First-principles data

Compound & Symmetry & Theory & Remark & Formation energy [eV per atom] \\
\hline
GaAlN2 & P3m1, trigonal & DFT-LDA & doubtful: it includes the strain energy of another functional's geometry & -1.3 \\